Calculated properties

Formula  System  Theory  Remark  Quadrupole coupling C_Q of ²H [MHz]  Field-gradient asymmetry η
amorphous In-Ga-Zn-O (In:Ga:Zn = 4:1:1)  H atom (of a hydroxyl; nearest O at 0.968 and 2.38 Å; its O has In at 2.21 Å (which has 5 O), In at 2.39 Å (5 O), In at 2.41 Å (5 O)) at interstitial H (charge -1; as a hydroxyl; nearest metals In at 2.6 Å, In at 2.7 Å, In at 2.7 Å, In at 2.7 Å and In at 2.7 Å)  HSE06 on r2SCAN geometries  such values missed their lab check, which had only other elements; a learned potential made the glass; the structure isn't a minimum in HSE06; it may ionize in a larger cell; metals trap two of the electrons, and in HSE06 such forms are almost never as stable as charge +1  0.292  0.02
amorphous In-Ga-Zn-O (In:Ga:Zn = 2:2:1)  H atom (of a hydroxyl; nearest O at 0.989 and 1.80 Å; its O has In at 2.32 Å (which has 6 O), In at 2.34 Å (5 O), In at 2.35 Å (6 O)) at interstitial H (charge +1; as a hydroxyl; nearest metals In at 2.7 Å, Zn at 2.9 Å, In at 3.0 Å, Zn at 3.0 Å and In at 3.0 Å)  DFT-r2SCAN  such values missed their lab check, which had only other elements; a learned potential made the glass; includes a lasting rearrangement of the glass  0.222  0.02
amorphous In-Ga-Zn-O (In:Ga:Zn = 2:1:3)  H atom (of a hydroxyl; nearest O at 0.967 and 2.50 Å; its O has Zn at 2.06 Å (which has 4 O), Zn at 2.07 Å (4 O), In at 2.27 Å (5 O)) at an O vacancy holding two H (charge +2; as one H on metal and a hydroxyl; the missing O was bonded to 3 In and 1 Zn; nearest metals In at 2.1 Å, In at 2.1 Å, Zn at 2.5 Å, In at 2.6 Å and Zn at 3.2 Å)  DFT-r2SCAN  such values missed their lab check, which had only other elements; a learned potential made the glass  0.300  0.01
amorphous In-Ga-Zn-O (In:Ga:Zn = 3:2:1)  H atom (neighbours Ga at 1.69 Å (which has 4 O), In at 2.10 Å (5 O), In at 2.13 Å (4 O); nearest O at 2.34 and 2.45 Å) at interstitial H (charge -1; as H on metal; nearest metals Ga at 1.7 Å, In at 2.1 Å, In at 2.1 Å, In at 2.9 Å and Ga at 3.2 Å)  DFT-r2SCAN  such values missed their lab check, which had only other elements; a learned potential made the glass; usually not the lowest form at this charge  0.037  0.67
amorphous In-Ga-Zn-O (In:Ga:Zn = 3:1:2)  H atom (neighbours Zn at 1.62 Å (which has 3 O), In at 2.07 Å (5 O); nearest O at 2.64 and 2.76 Å) at an O vacancy holding one H (charge -1; as H on metal; the missing O was bonded to 1 In, 1 Ga and 2 Zn; nearest metals Ga at 2.0 Å, Zn at 2.1 Å, Zn at 2.1 Å, In at 2.5 Å and Ga at 3.3 Å)  HSE06 on r2SCAN geometries  such values missed their lab check, which had only other elements; a learned potential made the glass; it may ionize in a larger cell; metals trap two of the electrons, and in HSE06 such forms are almost never as stable as charge +1  0.069  0.15
amorphous In-Ga-Zn-O (In:Ga:Zn = 3:1:1)  H atom (neighbours Zn at 1.57 Å (which has 4 O), In at 1.98 Å (5 O); nearest O at 2.42 and 2.63 Å) at interstitial H (charge -1; as H on metal; nearest metals Zn at 1.6 Å, In at 2.0 Å, In at 2.7 Å, Ga at 3.1 Å and In at 3.4 Å)  LAK on r2SCAN geometries  such values missed their lab check, which had only other elements; a learned potential made the glass; usually not the lowest form at this charge  0.071  0.43
a-InZnO (In:Zn = 1:2)  H atom (neighbours Zn at 1.63 Å (which has 3 O), Zn at 1.72 Å (3 O); nearest O at 2.74 and 2.86 Å) at an O vacancy holding one H (charge +1; as H on metal; the missing O was bonded to 1 In and 3 Zn; nearest metals Zn at 1.9 Å, Zn at 1.9 Å, In at 2.4 Å, Zn at 2.8 Å and In at 3.0 Å)  HSE06 on r2SCAN geometries  such values missed their lab check, which had only other elements; a learned potential made the glass; includes a lasting rearrangement of the glass; the sign means little, as η is near 1  -0.049  0.91
a-InGaO (In:Ga = 1:5)  H atom (neighbours Ga at 1.83 Å (which has 3 O), In at 1.86 Å (5 O), Ga at 2.11 Å (4 O); nearest O at 2.48 and 2.52 Å) at an O vacancy holding one H (charge -1; as H on metal; the missing O was bonded to 1 In and 2 Ga; nearest metals Ga at 1.3 Å, Ga at 1.8 Å, In at 2.4 Å, Ga at 3.1 Å and Ga at 3.6 Å)  HSE06 on r2SCAN geometries  such values missed their lab check, which had only other elements; a learned potential made the glass; the structure isn't a minimum in HSE06; it may ionize in a larger cell; metals trap two of the electrons, and in HSE06 such forms are almost never as stable as charge +1  -0.045  0.38